compound; space group; method; remark; net magnetization [μB/atom]
potassium tantalum sulfide (K3TaS4); P-43m; r²SCAN+rVV10; -; 0.0
K-Cd-Bi compound KCd2Bi2; I4/mmm; r²SCAN+rVV10; -; 0.0
Sc3GeB; Cmmm; r2SCAN; -; 0.0
CuVF5; C2/c; r²SCAN+U; -; 0.0
NiPdAs; P-62m; r²SCAN+rVV10; -; 0.0
KNaIrO4; C2/c; r²SCAN+rVV10; -; 0.4
LiCON; Pca2_1; r2SCAN; -; 0.0
vanadium cobalt boride (VCo2B4); Immm; r2SCAN; -; 0.0
Nb-Os compound Nb2Os; I4/mmm; r2SCAN; -; 0.0
Sm-Ni-Cd compound SmNi4Cd; F-43m; PBEsol; 4f moments left out; 0.0
BaSr2SnSe4; R-3m; r²SCAN+rVV10; -; 0.0
cubic BiLi3; -; PBE; -; 0.0